{"formula": "Ti6CuTe2", "sg": "P-62m", "xc": "PET-OMAD-S (machine-learned potential)", "lowest optical phonon at the zone centre (negative if imaginary) [cm⁻¹]": 105.2}
{"formula": "CdHg3ZnS5", "sg": "R3m", "xc": "PET-OMat-S (machine-learned potential)", "lowest optical phonon at the zone centre (negative if imaginary) [cm⁻¹]": 21.60}